DFT results

Q: What does DFT-r2SCAN give for Ru_Al-V_Al pair in Ru-Al compound RuAl [Pm-3m] (remark: this method missed its lab check on diffusion in compounds; its lowest form is Ru vacancy plus 2 × Ru on Al's site; uses lower magnetic states in which it wasn't relaxed)?
A: The effective formation energy (stoichiometric crystal at 300 °C) is 3.10 eV.

Q: What does DFT-r2SCAN give for the point defect Ca_i in Al-Ca compound Al4Ca [I4/mmm] (remark: not checked against measurements)?
A: The effective formation energy (stoichiometric crystal at 300 °C) is 3.89 eV.

Q: What does DFT-PBEsol give for the Nb vacancy on Al/Nb-terminated D022 Al3Nb(112) (ideal cut) (remark: not checked against measurements; uses lower magnetic states in which it wasn't relaxed)?
A: The effective formation energy (against the bulk, stoichiometric crystal at 300 °C) is 0.32 eV.

Task: estimate the DFT-r2SCAN result for the Si adatom on the Rh/Si-terminated (101) surface of MnP-type RhSi (lowest-energy surface reconstruction found within the (1×1) cell) (remark: not checked against measurements).
Answer: effective formation energy (against the bulk, stoichiometric crystal at 300 °C) 1.00 eV

Q: What does DFT-PBEsol give for the point defect v_Pt in Pt-Al compound Pt2Al3 [P-3m1] (remark: the same calculation in r2SCAN missed its lab check on diffusion in compounds)?
A: The effective formation energy (stoichiometric crystal at 300 °C) is 1.52 eV.

Task: estimate the DFT-r2SCAN result for a vacant Al site on the (100) surface of cubic L12 Al3Lu with mixed Al/Lu termination (ideal bulk truncation, energetically most favorable termination) (remark: not checked against measurements; uses lower magnetic states in which it wasn't relaxed).
Answer: effective formation energy (against the bulk, stoichiometric crystal at 300 °C) 1.26 eV

Task: estimate the DFT-r2SCAN result for the Si vacancy on Rh-terminated Pnma Rh2Si(100) (ideal bulk truncation, energetically most favorable termination) (remark: not checked against measurements).
Answer: effective formation energy (against the bulk, stoichiometric crystal at 300 °C) 0.61 eV

Q: What does RPBE give for the Al vacancy on Al-terminated C2/m CuAl(110) (ideal cut, lowest-energy termination, cell with β = 125°) (remark: not checked against measurements; a lower form of the defect may exist; this ideal face wouldn't be stable in equilibrium)?
A: The effective formation energy (against the bulk, stoichiometric crystal at 300 °C) is 0.22 eV.

Q: What does DFT-r2SCAN give for the Al vacancy on Al/Y-terminated D019 Al3Y(10-10) (ideal cut, lowest-energy termination) (remark: not checked against measurements)?
A: The effective formation energy (against the bulk, stoichiometric crystal at 300 °C) is 1.25 eV.

Task: estimate the DFT-PBEsol result for an adsorbed Si atom on Si-terminated OsSi(111) (CsCl structure) (ideal bulk truncation, energetically most favorable termination) (remark: not checked against measurements; this ideal face wouldn't be stable in equilibrium).
Answer: effective formation energy (against the bulk, stoichiometric crystal at 300 °C) 0.16 eV

Task: estimate the RPBE result for the aluminum monovacancy on the mixed aluminum–hafnium termination of CrB-type HfAl(111) (ideal bulk truncation, energetically most favorable termination) (remark: not checked against measurements).
Answer: effective formation energy (against the bulk, stoichiometric crystal at 300 °C) 0.85 eV

Q: What does RPBE give for the Si adatom on the Si-terminated C54 TiSi2(111) surface (top atoms shifted to the lowest form found in the cut's own cell, with a the shortest axis and c the longest) (remark: not checked against measurements)?
A: The effective formation energy (against the bulk, stoichiometric crystal at 300 °C) is 0.60 eV.

Task: estimate the DFT-r2SCAN result for a surface Rh vacancy on Al/Rh-terminated RhAl(211) (CsCl structure) (ideal bulk termination) (remark: not checked against measurements; uses lower magnetic states in which it wasn't relaxed; this ideal face wouldn't be stable in equilibrium).
Answer: effective formation energy (against the bulk, stoichiometric crystal at 300 °C) -0.02 eV

Task: estimate the DFT-PBEsol result for the zirconium adatom on the silicon/zirconium-terminated (001) face of C49-type ZrSi2 (ideal bulk termination) (remark: not checked against measurements; its lowest form is Zr on Si's site plus Si adatom; uses lower magnetic states in which it wasn't relaxed; this ideal face wouldn't be stable in equilibrium).
Answer: effective formation energy (against the bulk, stoichiometric crystal at 300 °C) 2.06 eV

Task: estimate the RPBE result for the Al vacancy on Al-terminated L10 TiAl(100) (ideal bulk truncation, energetically most favorable termination) (remark: not checked against measurements; uses lower magnetic states in which it wasn't relaxed).
Answer: effective formation energy (against the bulk, stoichiometric crystal at 300 °C) 0.86 eV

Q: What does DFT-PBEsol give for the point defect v_Pt in Pt-Al compound PtAl2 [Fm-3m] (remark: the same calculation in r2SCAN missed its lab check on diffusion in compounds)?
A: The effective formation energy (stoichiometric crystal at 300 °C) is 1.59 eV.

Task: estimate the DFT-r2SCAN result for interstitial Mo in Mo3Si [Pm-3n] (remark: not checked against measurements; its lowest form is Mo on Si's site plus Si interstitial).
Answer: effective formation energy (stoichiometric crystal at 300 °C) 7.70 eV

Task: estimate the RPBE result for the Si adatom on Si-terminated C40 VSi2(10-10) (top atoms shifted to the lowest form found in the cut's own cell) (remark: not checked against measurements; its lowest form is Si vacancy plus 2 × Si adatom; this form of the face wouldn't be stable in equilibrium).
Answer: effective formation energy (against the bulk, stoichiometric crystal at 300 °C) -0.16 eV

Q: What does DFT-PBEsol give for the Ta adatom on the Si/Ta-terminated (110) surface of CuAl2-type Ta2Si (ideal bulk truncation, energetically most favorable termination) (remark: not checked against measurements; its lowest form is Ta on Si's site plus Si adatom; this ideal face wouldn't be stable in equilibrium)?
A: The effective formation energy (against the bulk, stoichiometric crystal at 300 °C) is 1.36 eV.

Q: What does DFT-r2SCAN give for the La vacancy on the Si-terminated (112) surface of ThSi2-type LaSi2 (ideal bulk truncation, energetically most favorable termination) (remark: not checked against measurements; this ideal face wouldn't be stable in equilibrium)?
A: The effective formation energy (against the bulk, stoichiometric crystal at 300 °C) is 0.48 eV.

Q: What does DFT-PBEsol give for the Mo adatom on Al-terminated A15 Mo3Al(110) (ideal cut, lowest-energy termination) (remark: not checked against measurements; this ideal face wouldn't be stable in equilibrium)?
A: The effective formation energy (against the bulk, stoichiometric crystal at 300 °C) is 1.10 eV.

Task: estimate the DFT-r2SCAN result for the point defect Pd_i in palladium silicide Pd2Si [P-62m] (remark: not checked against measurements; the crystal distorts easily, so it may depend on the cell).
Answer: effective formation energy (stoichiometric crystal at 300 °C) 0.77 eV

Task: estimate the RPBE result for the Y adatom on the Y-terminated C15 Al2Y(100) surface (ideal bulk truncation, energetically most favorable termination) (remark: not checked against measurements; its lowest form is Y on Al's site plus Al adatom; uses lower magnetic states in which it wasn't relaxed; this ideal face wouldn't be stable in equilibrium).
Answer: effective formation energy (against the bulk, stoichiometric crystal at 300 °C) 0.38 eV

Q: What does RPBE give for Hf vacancy in HfSi2 [Cmcm] (remark: the same calculation in r2SCAN missed its lab check on diffusion in compounds)?
A: The effective formation energy (stoichiometric crystal at 300 °C) is 0.57 eV.

Task: estimate the DFT-r2SCAN result for the Li adatom on Al/Li-terminated L12 Al3Li(110) (top atoms shifted to the lowest form found in the cut's own cell) (remark: not checked against measurements; this form of the face wouldn't be stable in equilibrium).
Answer: effective formation energy (against the bulk, stoichiometric crystal at 300 °C) -0.12 eV

Q: What does DFT-r2SCAN give for the point defect v_Al in Al-W compound Al5W [P6_322] (remark: this method missed its lab check on diffusion in compounds)?
A: The effective formation energy (stoichiometric crystal at 300 °C) is 1.46 eV.

Task: estimate the DFT-PBEsol result for the point defect v_Pt in Pt-Al compound PtAl [P2_13] (remark: the same calculation in r2SCAN missed its lab check on diffusion in compounds).
Answer: effective formation energy (stoichiometric crystal at 300 °C) 1.56 eV

Q: What does DFT-r2SCAN give for Al_Au-V_Au pair in Au-Al compound AuAl2 [Fm-3m] (remark: this method missed its lab check on diffusion in compounds)?
A: The effective formation energy (stoichiometric crystal at 300 °C) is 3.58 eV.

Q: What does RPBE give for the Hf vacancy on Al-terminated D022 Al3Hf(112) (lowest-energy surface reconstruction found within the (1×1) cell) (remark: not checked against measurements)?
A: The effective formation energy (against the bulk, stoichiometric crystal at 300 °C) is 0.09 eV.

Task: estimate the DFT-PBEsol result for the Ti adatom on the Al termination of DO22 Al3Ti(103) (ideal bulk truncation, energetically most favorable termination) (remark: not checked against measurements; its lowest form is Ti on Al's site plus Al adatom; may include the magnetism of the slab's underside; uses lower magnetic states in which it wasn't relaxed; this ideal face wouldn't be stable in equilibrium).
Answer: effective formation energy (against the bulk, stoichiometric crystal at 300 °C) 1.00 eV

Task: estimate the DFT-PBEsol result for Al_Ni-V_Ni pair in Al-Ni compound Al3Ni [Pnma] (remark: the same calculation in r2SCAN missed its lab check on diffusion in compounds).
Answer: effective formation energy (stoichiometric crystal at 300 °C) 2.57 eV

Q: What does DFT-PBEsol give for a single Ru adatom on the Al-terminated surface of the Os2Al3-type Ru2Al3(101) slab (ideal bulk truncation, energetically most favorable termination) (remark: not checked against measurements; its lowest form is Ru on Al's site plus Al adatom; uses lower magnetic states in which it wasn't relaxed; this ideal face wouldn't be stable in equilibrium)?
A: The effective formation energy (against the bulk, stoichiometric crystal at 300 °C) is 1.35 eV.